Computed values

Pt2In3 in P-3m1, (01-11) surface by r2SCAN => surface energy γ 0.95 J/m2
MnFe5Si4 in C2/m, (010) surface by r2SCAN => surface energy γ 2.04 J/m2
Zr3Ru4Bi in Im-3m, (2 1 1)-oriented surface by r2SCAN+rVV10 => surface energy γ 2.00 J/m2
Ga16Al15Si2As31 in R3m, (11-23)-oriented surface by r2SCAN (remark: may be polar) => surface energy γ 0.93 J/m2
Li2In4GaAlSb4Te4 in P-42m, (001) surface by r2SCAN+rVV10 => surface energy γ 0.39 J/m2
A15 niobium-germanium in Pm-3n, (2 2 1)-oriented surface by r2SCAN+rVV10 => surface energy γ 2.35 J/m2
LiMgScNb6O11 in P3m1, (10-10)-oriented surface by r2SCAN => surface energy γ 1.61 J/m2
AgZnAsO4 in P63, (11-22)-oriented surface by r2SCAN (remark: perhaps lowered by a distortion) => surface energy γ 0.69 J/m2
Pt3Te7 in P-3, (0001) surface by r2SCAN+rVV10 => surface energy γ 0.36 J/m2
In3W2Se7 in P-6, (10-12)-oriented surface by r2SCAN+rVV10 (remark: may be polar) => surface energy γ 0.81 J/m2
scandium tellurate in P321, (10-11)-oriented surface by r2SCAN (remark: may be polar) => surface energy γ 1.35 J/m2
CoZr16Br31 in R3m, (01-15) surface by r2SCAN+rVV10 => surface energy γ 0.32 J/m2
MgTiV4O9 in P-3, (01-13)-oriented surface by r2SCAN => surface energy γ 1.49 J/m2
ZrSiO in Cmcm, (150) surface by r2SCAN => surface energy γ 1.00 J/m2
Zr4Mn3Fe3Co2 in R-3m, (10-17)-oriented surface by r2SCAN => surface energy γ 2.26 J/m2
LiSr3AlSb2Se2 in R3m, (10-17)-oriented surface by r2SCAN+rVV10 => surface energy γ 0.50 J/m2